{"formula": "amorphous In-Zn oxide (In:Zn = 5:1)", "case": "O atom (bonded to 4 In; 2.70 Å from the defect) at interstitial H (charge -1; as H on metal; nearest metals In at 1.8 Å, In at 1.9 Å, Zn at 2.2 Å, Zn at 3.5 Å and In at 3.5 Å)", "xc": "r2SCAN", "remark": "not checked against measurements; a learned potential made the glass; usually not the lowest form at this charge; without the cell's charged background, about 0.2 eV higher per unit of positive charge; with the core hole its sign may differ", "initial-state contribution to the O 1s binding energy shift from the average over O atoms in the defect-free film [eV]": -0.47, "initial-state chemical shift of the O 1s XPS binding energy from the same atom's defect-free value [eV]": -0.16}
{"formula": "InN (space group P6_3mc) doped with 8.9×10²⁰ cm⁻³ of Te replacing 2.78% of the N atoms", "case": "neutral dopants arranged periodically, fixed undoped r2SCAN cell, without spin-orbit interaction", "xc": "HSE06 on r2SCAN geometries", "remark": "this method missed its lab check", "optical band gap widening of the undoped host with the same number of electrons in the rigid-band model [eV]": 1.732, "m*e,opt of the undoped host in the RBA at matched carrier density [mₑ]": 0.383, "unscreened ħω_p (undoped host, rigid bands, same electron concentration) [eV]": 1.79}
{"formula": "fluorinated anatase TiO2(101), with 5.2 terminal F and 5.2 bridging F per nm²", "case": "recoil ejection of TiF from the surface, TiF with its shared ligands kicked outward normal to the surface, its Ti bonded to 5 surface O atoms and its F atoms making 1 bonds to surface Ti, Ti 2.80 Å under the uppermost atom, 1.16 nm², 0 K", "xc": "r2SCAN molecular dynamics", "remark": "not checked against measurements", "outward translational energy of desorbed TiF3 (estimated, 24.8 eV recoil) [eV]": 2.19, "outward translational energy of desorbed TiF3 (estimated, 26.13 eV recoil) [eV]": 4.14}
{"formula": "a-Ga-Zn-O (cation ratio Ga:Zn = 1:5)", "case": "Zn atom (bonded to 4 O; 3.71 Å from the defect) at an O vacancy (charge 0; the missing O was bonded to 2 Ga and 1 Zn; nearest metals Ga at 1.3 Å, Ga at 1.5 Å, Zn at 2.6 Å, Zn at 3.1 Å and Zn at 3.1 Å)", "xc": "r2SCAN", "remark": "not checked against measurements; a learned potential made the glass; with the core hole its sign may differ", "initial-state contribution to the Zn 1s binding energy shift from the average over Zn atoms in the defect-free film [eV]": 0.06, "initial-state chemical shift of the Zn 1s XPS binding energy from the same atom's defect-free value [eV]": -0.04}